Within r2SCAN, an O atom (bonded to 2 In, 1 Ga and 1 Zn; 3.20 Å from the defect) at an O vacancy (charge +2; the missing O was bonded to 1 Ga and 3 Zn; nearest metals Zn at 2.1 Å, Zn at 2.6 Å, Zn at 2.7 Å, Ga at 2.9 Å and In at 3.5 Å) in amorphous form of InGaZnO4 (remark: such values missed their lab check; a learned potential made the glass) is found to have a nuclear quadrupole coupling constant C_Q of ¹⁷O of 2.53 MHz and a η (EFG) of 0.64.